| Compound | Space group | Case | Functional | Remark | Result |
|---|---|---|---|---|---|
| Ge2Ni2Y | #139 | (111) single crystal, in-plane transport perpendicular to [1-10], fully diffuse surface scattering (p = 0) | r²SCAN + a Boltzmann size-effect model | not checked against measurements; its bulk resistivity comes from a calculation that missed its lab check | thin-film resistivity at 295 K (5 nm thick) 24.7 μΩ cm; thin-film resistivity at 295 K (10 nm thick) 20.4 μΩ cm; thin-film resistivity at 295 K (20 nm thick) 18.3 μΩ cm |
| AgCa | #63 | (011) single crystal, in-plane transport perpendicular to [100], fully diffuse surface scattering (p = 0) | r²SCAN + a Boltzmann size-effect model | not checked against measurements; its bulk resistivity comes from a calculation that missed its lab check | thin-film resistivity at 295 K (5 nm thick) 31.2 μΩ cm; thin-film resistivity at 295 K (10 nm thick) 22.3 μΩ cm; thin-film resistivity at 295 K (20 nm thick) 17.4 μΩ cm |
| CRu3Sc | #221 | orientation-averaged, single crystal, diffuse surface scattering (p = 0) | RPBE + a Boltzmann size-effect model | not checked against measurements; its bulk resistivity comes from a calculation that missed its lab check | thin-film resistivity at 295 K (5 nm thick) 32.9 μΩ cm; thin-film resistivity at 295 K (10 nm thick) 26.1 μΩ cm; thin-film resistivity at 295 K (20 nm thick) 22.5 μΩ cm; thin-film resistivity at 295 K (50 nm thick) 20.5 μΩ cm |
| Ni2In3 | P-3m1 | (0001) top surface, current in that plane and perpendicular to [11-20], single crystal with fully diffuse surfaces | r²SCAN + a Boltzmann size-effect model | not checked against measurements; its bulk resistivity comes from a calculation that missed its lab check | thin-film resistivity at 295 K (5 nm thick) 17.2 μΩ cm; thin-film resistivity at 295 K (10 nm thick) 11.9 μΩ cm; thin-film resistivity at 295 K (20 nm thick) 9.02 μΩ cm |
| NbRh | Pmma | (111) top surface, current along [01-1], single crystal with fully diffuse surfaces | PBEsol + a Boltzmann size-effect model | not checked against measurements; its bulk resistivity comes from a calculation that missed its lab check; the lattice has imaginary phonons at 295 K in one or more functionals | thin-film resistivity at 295 K (5 nm thick) 35.4 μΩ cm; thin-film resistivity at 295 K (10 nm thick) 31.0 μΩ cm; thin-film resistivity at 295 K (20 nm thick) 28.9 μΩ cm |
| CaGe2Ni2 | #139 | single-crystalline, (001) top surface, I ∥ [100], specularity parameter p = 0 at all surfaces | r²SCAN + a Boltzmann size-effect model | not checked against measurements; its bulk resistivity comes from a calculation that missed its lab check | thin-film resistivity at 295 K (5 nm thick) 26.9 μΩ cm; thin-film resistivity at 295 K (10 nm thick) 23.4 μΩ cm; thin-film resistivity at 295 K (20 nm thick) 21.5 μΩ cm |
| PdAl | P213 | averaged over orientations, single crystal with fully diffuse surfaces | PBEsol + a Boltzmann size-effect model | not checked against measurements; its bulk resistivity comes from a calculation that missed its lab check; leaves out conduction by topological surface states | thin-film resistivity at 295 K (5 nm thick) 31.1 μΩ cm; thin-film resistivity at 295 K (10 nm thick) 22.7 μΩ cm; thin-film resistivity at 295 K (20 nm thick) 18.0 μΩ cm; thin-film resistivity at 295 K (50 nm thick) 15.1 μΩ cm |
| AuAl | P21/m | (011) top surface, current in that plane and perpendicular to [100], single crystal with fully diffuse surfaces | r²SCAN + a Boltzmann size-effect model | not checked against measurements; its bulk resistivity comes from a calculation that missed its lab check | thin-film resistivity at 295 K (5 nm thick) 21.3 μΩ cm; thin-film resistivity at 295 K (10 nm thick) 15.7 μΩ cm; thin-film resistivity at 295 K (20 nm thick) 12.6 μΩ cm |
| Cu3Sn | #194 | orientation-averaged, single crystal, diffuse surface scattering (p = 0) | RPBE + a Boltzmann size-effect model | not checked against measurements; its bulk resistivity comes from a calculation that missed its lab check | thin-film resistivity at 295 K (5 nm thick) 18.3 μΩ cm; thin-film resistivity at 295 K (10 nm thick) 13.6 μΩ cm; thin-film resistivity at 295 K (20 nm thick) 11.0 μΩ cm; thin-film resistivity at 295 K (50 nm thick) 9.44 μΩ cm |
| C54 titanium disilicide | #70 | (010) top surface, current along [100], single crystal, fully diffuse surfaces, axes chosen so that a < b < c | r²SCAN + a Boltzmann size-effect model | not checked against measurements; its bulk resistivity comes from a calculation that missed its lab check | thin-film resistivity at 295 K (5 nm thick) 19.1 μΩ cm; thin-film resistivity at 295 K (10 nm thick) 14.9 μΩ cm; thin-film resistivity at 295 K (20 nm thick) 12.6 μΩ cm |
| CaRh2Ge2 | I4/mmm | (101) top surface, current in that plane and perpendicular to [010], single crystal with fully diffuse surfaces | r²SCAN + a Boltzmann size-effect model | not checked against measurements; its bulk resistivity comes from a calculation that missed its lab check | thin-film resistivity at 295 K (5 nm thick) 24.1 μΩ cm; thin-film resistivity at 295 K (10 nm thick) 17.0 μΩ cm; thin-film resistivity at 295 K (20 nm thick) 13.3 μΩ cm |
| dirhodium phosphide | #225 | orientation-averaged, single crystal, diffuse surface scattering (p = 0) | r²SCAN with spin–orbit coupling + a Boltzmann size-effect model | not checked against measurements; its bulk resistivity comes from a calculation that missed its lab check | thin-film resistivity at 295 K (5 nm thick) 12.1 μΩ cm; thin-film resistivity at 295 K (10 nm thick) 8.33 μΩ cm; thin-film resistivity at 295 K (20 nm thick) 6.21 μΩ cm; thin-film resistivity at 295 K (50 nm thick) 4.82 μΩ cm |
| beta-molybdenum monoboride | #63 | single-crystalline, (101) top surface, I ∥ [10-1], specularity parameter p = 0 at all surfaces | r²SCAN + a Boltzmann size-effect model | not checked against measurements; its bulk resistivity comes from a calculation that missed its lab check | thin-film resistivity at 295 K (5 nm thick) 19.3 μΩ cm; thin-film resistivity at 295 K (10 nm thick) 16.2 μΩ cm; thin-film resistivity at 295 K (20 nm thick) 14.7 μΩ cm |
| B19 AuCd | - | single-crystalline, (010) top surface, I ∥ [100], specularity parameter p = 0 at all surfaces | r²SCAN + a Boltzmann size-effect model | not checked against measurements; its bulk resistivity comes from a calculation that missed its lab check | thin-film resistivity at 295 K (5 nm thick) 16.2 μΩ cm; thin-film resistivity at 295 K (10 nm thick) 11.5 μΩ cm; thin-film resistivity at 295 K (20 nm thick) 9.08 μΩ cm |
| Ge2Ni3Sr | #194 | single-crystalline, (10-11) top surface, I ∥ [-12-10], specularity parameter p = 0 at all surfaces | r²SCAN + a Boltzmann size-effect model | not checked against measurements; its bulk resistivity comes from a calculation that missed its lab check | thin-film resistivity at 295 K (5 nm thick) 19.6 μΩ cm; thin-film resistivity at 295 K (10 nm thick) 14.0 μΩ cm; thin-film resistivity at 295 K (20 nm thick) 11.0 μΩ cm |
| L21 AlCu2Zr | - | orientation-averaged, single crystal, diffuse surface scattering (p = 0) | r²SCAN with spin–orbit coupling + a Boltzmann size-effect model | not checked against measurements; its bulk resistivity comes from a calculation that missed its lab check | thin-film resistivity at 295 K (5 nm thick) 29.0 μΩ cm; thin-film resistivity at 295 K (10 nm thick) 22.8 μΩ cm; thin-film resistivity at 295 K (20 nm thick) 19.7 μΩ cm; thin-film resistivity at 295 K (50 nm thick) 18.0 μΩ cm |